Simulation summary

reduced-density amorphous InGaZnO₄ (ρ = 5.53 g cm⁻³), O atom (bonded to 2 Ga and 1 Zn; 3.34 Å from the defect) at an O vacancy (charge 0; the missing O was bonded to 1 Ga and 3 Zn; nearest metals Zn at 1.7 Å, Ga at 1.8 Å, Zn at 2.2 Å, Zn at 3.3 Å and Zn at 3.5 Å) by HSE06 on r²SCAN geometries (remark: such values missed their lab check; a learned potential made the glass) => quadrupole coupling C_Q of ¹⁷O 5.71 MHz
amorphous SiO₂ with 4.1 OH per 100 Å² of surface, reaction OH* + Hthd → thd* + H2O (Hthd = 2,2,6,6-tetramethyl-3,5-heptanedione (enol)), 1.45 nm² cell by r²SCAN+rVV10 (remark: one patch of a glass that a learned potential made; the slab has a lower form) => length of the new Si-O bond in the product 1.62 Å